Computed values

Mo1 S1 Se3 V1 (P3m1), keeping the TaMoSSe3 lattice | PBE+D3(BJ) | magnetic moment: 0.15 μB per atom
Ag1 Cl2 Cu1 (R-3m) | PBEsol | lattice constant a: 3.582 Å | lattice constant c: 19.16 Å | density: 5.669 g/cm³ | mean distance to the nearest neighbour: 2.556 Å
Co1 Fe6 In14 Zr9 (Fm-3m) | PBE | volume: 19.9 Å³ per atom
Cr1 Mn2 Se3 (C2/m) | PBEsol | formation energy: -0.33 eV per atom
Co3 Pd1 (P-3m1), -1.5% [0001] uniaxial strain | PBEsol (remark: doubtful) | magnetic moment: 1.33 μB per atom
Cd1 Sb4 Zn5 (P-42m) | BLYP (remark: doubtful: it includes the strain energy of another functional's geometry) | formation energy: 0.20 eV per atom
Hf2 Se3 Te3 Zr1 (P3m1), (0001) biaxial strain, ε = -0.5% | PBE+D3(BJ) | lattice constant a: 3.781 Å | lattice constant c: 19.16 Å | density: 7.477 g/cm³ | mean distance to the nearest neighbour: 2.737 Å | shortest distance from Te to its first shell of neighbours: 2.879 Å | longest distance from Te to its first shell of neighbours: 2.899 Å
Fe3 Pd1 Pt3 (R3) | PBEsol | density of states within about 0.2 eV of the Fermi level: 0.858 states/eV per atom | spin polarisation near the Fermi level: -55.96 % | largest spin moment on one atom: 2.974 μB